orthorhombic Fe₂O₃ (ferric oxide) (No. 62) by r²SCAN+U → largest atomic moment 3.91 μB, magnetisation 0.00 T, lead of parallel spins over the best other order -254.3 meV per magnetic atom [experiment: Fe2O3 (α, corundum, R-3c): ordered moment 5 μB (for Fe, approximate, neutron diffraction); Fe2O3 (γ (maghemite)): saturation magnetisation 0.52 T (saturation)]
rhombohedral NiSnTe₂ (No. 166) by LDA → volume 22.6 Å³ per atom
1T-VSeS by HSE06 → theoretical least direct gap 0.93 eV
tetragonal La₂CeNiO₆ (No. 123) by PBE → formation energy -2.86 eV per atom
BaBe2N2 (I4/mcm) by r²SCANh → formation energy -1.15 eV per atom
tetragonal KCuO (No. 139) by r²SCAN+rVV10 → density 3.43 g/cm³, energy above competing phases -59 meV/atom, cohesive energy 3.73 eV/atom [experiment: KCuO (KAgO type, I-4m2): density 3.27 g/cm³ (directly measured density)]
monoclinic Ni₃MnCl₈ (No. 10) by r²SCAN+U → volume 21.9 Å³ per atom
monoclinic BaSeF (No. 12) by HSE06 → theoretical band gap 2.94 eV
γ-tricalcium phosphate by an optimally tuned hybrid → theoretical band gap 9.13 eV
cubic CsSn₂I₆ (No. 227) by r²SCAN+rVV10 → formation energy -0.63 eV per atom
monoclinic LiMn₄CrO₆ (No. 5), double counting: following, kelvin: 600 by PBEsol+DMFT at 600 K → magnetic ions' share of the states at the poorer edge of the gap by DMFT, taken as 0 if there is no gap or a wide band sets it 42 %, mean lasting moment of the Mn atoms by DMFT 4.8 μB
monoclinic KCuHg(CN)₃ (No. 12) by r²SCAN+rVV10 → net magnetic moment 0.00 μB per atom